We ran r²SCAN molecular dynamics on one impact of a neutral 25 eV Ar atom on clean Si(100) surface with the p(2×2) buckled-dimer reconstruction (incidence at 30° to the normal, projectile path 0.69 Å from Si at the surface top and 1.27 Å from Si 1.4 Å under the surface top, 0 K slab, depths from the highest atom of the host, negative above it) (remark: one trajectory, not a mean) and found that its kinetic energy (KE) of the substrate atoms at a simulation time of 1.2 fs is 0.00 eV, its kinetic energy (KE) of the substrate atoms at a simulation time of 7.1 fs is 0.00 eV, its kinetic energy (KE) of the substrate atoms at a simulation time of 13.1 fs is 0.02 eV, its kinetic energy (KE) of the substrate atoms at a simulation time of 19.2 fs is 0.27 eV, its kinetic energy (KE) of the substrate atoms at a simulation time of 26.3 fs is 4.56 eV and its kinetic energy (KE) of the substrate atoms at a simulation time of 37.7 fs is 12.81 eV.